{"formula": "Si2O3F2", "sg": "#150", "case": "(0001) facet", "xc": "DFT (r2SCAN)", "surface energy σ [J m⁻²]": 0.06}